Calculated properties

At the r2SCAN level, a Ga atom (bonded to 4 O; 2.59 Å from the defect) at interstitial H (charge -1; as a hydroxyl; nearest metals Ga at 2.6 Å, In at 2.9 Å, In at 3.0 Å, Ga at 3.8 Å and Zn at 3.8 Å) in amorphous InGaZnO4 with a low mass density of 4.75 g cm⁻³ (remark: not checked against measurements; a learned potential made the glass; metals trap two of the electrons, and in HSE06 such forms are almost never as stable as charge +1; without the cell's charged background, about 0.2 eV higher per unit of positive charge; with the core hole its sign may differ) shows an initial-state gallium 1s core-electron binding energy minus its mean value in the film without defects of 0.55 eV and an initial-state gallium 1s core-electron binding energy minus that of the same atom without the defect of -0.11 eV.